WC gives CrMoN<sub>4</sub>W<sub>2</sub> (space group P-3m1) (remark: doubtful) a density of states within about 0.2 eV of the Fermi level of 0.451 states/eV per atom.
r²SCAN+rVV10 gives AlGaNSb (space group R3m) a density of states within about 0.2 eV of the Fermi level of 0.183 states/eV per atom.
r²SCAN+rVV10 predicts that B2 PtZr has a density of states within about 0.2 eV of the Fermi level of 0.911 states/eV per atom and a mean Fermi velocity of 5.956 10⁵ m/s.
GGA-PBE predicts that MnP-type GePd (-1% uniaxial strain along [100]) has a density of states within about 0.2 eV of the Fermi level of 0.278 states/eV per atom, an energy relative to the unstrained cell of 0.217 meV/atom and a uniaxial stress, positive in tension of -0.657 GPa.
revPBE predicts that MnCoB2 (space group Pmn21) (+1.6% uniaxial strain along [100]) has a density of states within about 0.2 eV of the Fermi level of 0.488 states/eV per atom, a spin polarisation near the Fermi level of -50.61 % and a largest spin moment on one atom of 1.766 μB.
GGA-PBEsol gives O<sub>6</sub>RuSr<sub>2</sub>Zr (space group C2/m) (+2% uniaxial strain along [100]) a density of states within about 0.2 eV of the Fermi level of 0.278 states/eV per atom, a spin polarisation near the Fermi level of -95.24 % and a largest spin moment on one atom of 1.339 μB.
MS2 predicts that InP (space group P6<sub>3</sub>/mmc) has a density of states within about 0.2 eV of the Fermi level of 0.309 states/eV per atom, a mean Fermi velocity of 6.045 10⁵ m/s and an energy relative to the wurtzite structure of 287.0 meV/atom.
GGA-PBE gives GeNi<sub>2</sub>Pt<sub>2</sub>Si<sub>3</sub> (space group Pm) (+1.6% biaxial strain in the (100) plane, other dimensions held) a density of states within about 0.2 eV of the Fermi level of 0.373 states/eV per atom and a mean in-plane stress, positive in tension of 5.108 GPa.
GGA-PBE gives γ''-FeN (remark: doubtful) a density of states within about 0.2 eV of the Fermi level of 0.665 states/eV per atom and a mean Fermi velocity of 3.588 10⁵ m/s.
rSCAN gives TaNbC2 (space group R-3m) a density of states within about 0.2 eV of the Fermi level of 0.319 states/eV per atom and a mean Fermi velocity of 7.773 10⁵ m/s.
revTPSS predicts that LiAgSn2 (space group P-3m1) (at 0.5 GPa) has a density of states within about 0.2 eV of the Fermi level of 0.378 states/eV per atom and a mean Fermi velocity of 9.686 10⁵ m/s.
GGA-PBEsol gives AlIn<sub>4</sub>P<sub>2</sub>Sb<sub>3</sub> (space group R3m) (remark: doubtful) a density of states within about 0.2 eV of the Fermi level of 0.038 states/eV per atom.
GGA-PBE predicts that a free-standing 2D crystal of HfPtTe<sub>8</sub>Zr<sub>2</sub> has a density of states within about 0.2 eV of the Fermi level of 0.322 states/eV per atom.
r²SCAN predicts that CoAg (space group Pm-3m) has a density of states within about 0.2 eV of the Fermi level of 1.141 states/eV per atom, a mean Fermi velocity of 3.103 10⁵ m/s, a spin polarisation near the Fermi level of -73.57 % and a largest spin moment on one atom of 2.042 μB.
GGA-PBE predicts that MnSe (space group Fm-3m) (remark: not the ground state) has a density of states within about 0.2 eV of the Fermi level of 0.519 states/eV per atom, a mean Fermi velocity of 5.344 10⁵ m/s, a spin polarisation near the Fermi level of -9.33 % and a largest spin moment on one atom of 4.051 μB.
r²SCAN gives body-centered cubic V a density of states within about 0.2 eV of the Fermi level of 1.645 states/eV per atom and a mean Fermi velocity of 4.097 10⁵ m/s.